{"compound": "Be2TeO", "space_group": "P-4m2", "method": "SCAN+rVV10", "remark": "doubtful: the cell and its end members may not have kept one structure", "ΔH_mix relative to BeTe (F-43m) and BeO (F-43m) [meV per atom]": 755.6}